In2AlSb3 (space group Pmmn), (010) surface, 11.7 Å film; WC; work function 4.13 eV
tetragonal BiGaPt2Zr2 (space group #122), (110) face, 11.2 Å slab; HSEsol+SOC (remark: doubtful: the gap is so narrow that the bands may be crossed or inverted); calculated band gap 0.11 eV
LaAlOSe2 (space group C2/m); revM11; calculated band gap 6.17 eV
tetragonal AuRuTa (space group #107), (100) face, 13.2 Å slab; r²SCAN+rVV10+SOC; surface energy 3.07 J/m2
trigonal CoHf6P2 (space group #157); r2SCAN; density of states within about 0.4 eV of the Fermi level 0.654 states/eV per atom
CsNa2TaSe2S2 (space group Fmm2); r2SCAN; formation energy -1.34 eV/atom
tetragonal Cu2PSe4 (space group #121), I_Se center, 1 of 20 replaced; r2SCAN; density of states within about 0.4 eV of the Fermi level 0.634 states/eV per atom
monoclinic ordered NiSe1.5S0.5 (space group #12), two-dimensional crystal, 1-layer slab; HSE06+D3(BJ); calculated band gap 0.43 eV
Ir2Rh (space group P-3m1), (0001) surface, 6.6 Å film; HSE06; calculated band gap 0.00 eV
orthorhombic GaHf3N (space group #63), V_Ga^0 center, calculated in a cell of 30 atoms; PBEsol; density of states within about 0.4 eV of the Fermi level 0.567 states/eV per atom
rhombohedral NiPtBa2 (space group #160); MACE-MPA-0 (machine-learned potential); lowest optical phonon at the zone centre (negative if imaginary) 47.79 cm⁻¹
InGa7Sb8 (space group Fmm2); HSE06; formation energy -0.24 eV/atom
monoclinic Ni2TiTe3 (space group #11), Ti_Ni^0 center (8-fold site), 24-atom host supercell, chemical potentials taken from the elemental phases; HSE06 (remark: doubtful: it includes the strain energy of another functional's geometry); formation energy -1.44 eV
SrMgAg, (100) film, about 9 Å thick (on the ordered crystal's own axes), with Hg for the outermost Ag; r2SCAN; work function 3.04 eV
TiNbNi2Si4 (space group P4mm); r2SCAN; density of states within about 0.4 eV of the Fermi level 0.630 states/eV per atom
TaNi (space group P4/nmm), (001) surface, 17.3 Å film; PBEsol; density of states within about 0.2 eV of the Fermi level 0.745 states/eV per atom
triclinic Pb5Mg2Se7 (space group #2), Au_Mg center, 1 of 4 replaced; r2SCAN; calculated widest gap near the Fermi level 0.707 eV; calculated gap between filled and empty levels 0.000 eV
orthorhombic Ru2CaSrO6 (space group #38), Cl_O center (site 2 of 4), 1 of 18 replaced; HSE12s; density of states within about 0.4 eV of the Fermi level 0.236 states/eV per atom
tetragonal MnMgSi (space group #129), (100) face, 5.7 Å slab; HSEsol (remark: doubtful: it includes the strain energy of another functional's geometry); surface energy 1.33 J/m2
B2 AlCo (space group #221), B_Al center, dopant: B, 12.5%; v2-sregTM (remark: doubtful: the k-mesh, or the interpolation on it, may be too coarse); density of states within about 0.4 eV of the Fermi level 0.476 states/eV per atom
Nb4MnFe5Al2 (space group Amm2); PET-OMat-S (machine-learned potential); transverse speed of sound in a polycrystal 3.377 km/s; elastic Debye temperature 468.1 K
monoclinic InRu4Hf3 (space group #12); TASK; density of states within about 0.4 eV of the Fermi level 0.429 states/eV per atom
monoclinic FeMgF4 (space group #15), (001) face, 7.1 Å slab; r²SCAN+rVV10; largest spin moment on one atom 3.495 μB
tetragonal Cd2GeSiP4 (space group #82); PBEsol; hole mass (harmonic mean over directions) 0.235 m_e; shear modulus (Hill average) 38.58 GPa; Young's modulus (Hill average) 99.36 GPa; elastic constant C11 116.6 GPa; elastic constant C12 58.29 GPa; elastic constant C13 62.40 GPa